Calculated properties

Crystal; Space group; System; Theory; Remark; Result; lab value
FeSnSbO6; P-31c; -; HSE06; -; magnetic moment 0.0 μB/atom; -
La9As5O5; P4/n; -; r2SCAN+rVV10; -; "density 6.08 g/cm³; energy above competing phases 41 meV/atom; cohesive energy 6.13 eV/atom; states at Fermi level 0.35 per eV per atom"; -
cobalt indium aluminum antimonide CoIn3Al8Sb12; P1; (32-3) surface; r2SCAN+rVV10; -; surface energy 0.7 J/m2; -
vanadium arsenide VAs; Cmcm; (021) surface; r2SCAN; -; work function 4.8 eV; -
Zn16NbW7O32; C2; -; r2SCAN+U; -; "shear modulus 45 GPa; Young's modulus 116 GPa"; -
β-TaON; -; -; DD-RSH-CAM with spin-orbit coupling; -; calculated band gap 3.3 eV; band gap = 2.5 eV (approximate value)
palladium indium selenide PdIn7Se20; P1; -; HSE06; -; calculated band gap 1.1 eV; -
intermetallic Cu48AlSn15; Fmm2; -; r2SCAN; -; volume 14 Å³/atom; -
molybdenum iron nickel nitride Mo6Fe3NiN2; P2_1; (110) surface; PET-MAD, on structures that it relaxed and DFT didn't; on the FeNi side of (110), next to Fe and Mo; energy of NH3's fragments side by side by a learned potential, which relaxed the structures -1.88 eV; -
Mn2GeSe4(100) slab; Pnma; -; HSE06, as a correction to r2SCAN+rVV10; -; "ionisation energy by HSE06 6.11 eV; electron affinity by HSE06 at the most stable face 4.79 eV"; -
Zn5TeSe4; R3m; -; r2SCAN; -; "binding energy of a hydrogen-like donor 18.1 meV; orbital radius of a hydrogen-like donor 40.3 Å; static permittivity that screens a point charge 9.9"; -
scandium aluminum oxide Sc3Al5O12; Ia-3d; O vacancy defect; the study of a defect (r2SCAN, against HSE06's band edges); -; defect's formation energy in mid-gap, under the growth that favours it -0.96 eV; -